Simulation summary

## triclinic Pb2SnMgTeS3 (space group P-1, triclinic)
HSE06 results
remark: doubtful: the cell and its end members may not have kept one structure
energy of mixing from Pb2SnMgTe4 and Pb2SnMgS4 in the C2/m structure: 46.05 meV/atom